crystal  case  method  remark  etch product desorption energy [eV]
PbF<sub>2</sub>(111) in the β phase  reaction PbCl2* → Pb vacancy + PbCl2(g) at a top Pb atom (originally bonded to 7 F), 1.35 nm² surface cell  ωB97M-V//r2SCAN+rVV10  not checked against measurements; may include a rearrangement of the surface; the vacancy's form may be peculiar to r2SCAN+rVV10  2.78
5-coordinated surface site of ScF<sub>3</sub> (100)  reaction Sc(PEt3)2* + 3 F* → Sc vacancy + ScF3(PEt3)2(g) at a top Sc atom (originally bonded to 5 F), 1.62 nm² surface cell  ωB97M-V//r2SCAN+rVV10  not checked against measurements; a state may be metastable; includes a rearrangement of the surface; the vacancy's form may be peculiar to r2SCAN+rVV10  4.55